First-principles data

| Crystal | Theory | Onset of direct absorption at 1 per μm [eV] | Calculated onset above band gap [eV] | Onset of direct absorption at 10 per μm [eV] | Direct absorption at 589 nm [per μm] | Efficiency of an ideal solar cell 0.5 μm thick by direct absorption [%] |
|---|---|---|---|---|---|---|
| rhombohedral FeF3 | r2SCAN+U shifted to the HSE06 gap | 5.45 | 0.00 | 5.50 | 0.00 | 0.0 |